Calculated properties

Crystal  Symmetry  Functional  Remark  Result
La3YP4  P2/c, no. 13  r2SCAN+rVV10  -  formation energy -1.82 eV per atom
SrZr5N7  Cmcm, no. 63  r²SCAN  -  electrons per atom (filled shells, Zr 4d) 2.2; band centre from the Fermi level (filled shells, Zr 4d) -4.53 eV; electrons per atom (filled shells, N 2p) 4.2; band centre from the Fermi level (filled shells, N 2p) -4.12 eV
Au8Zn3In2  Cmmm, no. 65  r²SCAN  -  mean Bader basin volume (Au) 22.1 Å³; mean Bader basin volume (Zn) 11.5 Å³; mean Bader basin volume (In) 18.9 Å³
Sc3CuSi2  Pnma  r²SCAN  -  interband ε2 (0.5 eV) 47; interband ε2 (0.75 eV) 27; interband ε2 (1 eV) 27; interband ε2 (1.25 eV) 30; interband ε2 (1.5 eV) 25; interband ε2 (2 eV) 18
Sr3Ca2Rh2  C2/m  r²SCAN  metallic, and in good metals electrons carry most of the heat  bulk over shear modulus 1.98; longitudinal sound speed 3.32 km/s; transverse sound speed 1.82 km/s; mean sound speed 2.03 km/s; Debye temperature 190 K; minimum lattice thermal conductivity 0.38 W/(m K)
Pt12In3Sb  P4/mmm, no. 123  r²SCAN  -  states at the Fermi level per eV per atom of its element (Pt 5d) 0.65; states at the Fermi level per eV per atom of its element (In 5s) 0.12; states at the Fermi level per eV per atom of its element (In 5p) 0.057; states at the Fermi level per eV per atom of its element (Sb 5s) 0.008; states at the Fermi level per eV per atom of its element (Sb 5p) 0.061
HfNi4Rh  F-43m  r²SCAN  -  Curie temperature 247 K; mean field temperature 321 K; Curie Weiss temperature 321 K; magnon bandwidth 612 meV
YPt2In3  P6/mmm, no. 191  r²SCAN  -  resistivity times mean free path along worst axis 14.2 ×10⁻¹⁶ Ω m²
GdBr3·6H2O  P2/c, no. 13  r2SCAN+rVV10  -  site moments (Gd) 6.89 μB
Sc3SiTe2  C2/m  HSE  -  calculated band gap with spin-orbit coupling 0.00 eV
Zr3AuP  Cmcm, no. 63  r²SCAN  -  states at the Fermi level 0.82 per eV per atom
Y2Ir3Ge  R-3m, no. 166  r²SCAN  -  colour CIELAB (L*) 81; colour CIELAB (a*) -1; colour CIELAB (b*) 5; colour CIELAB (C*) 5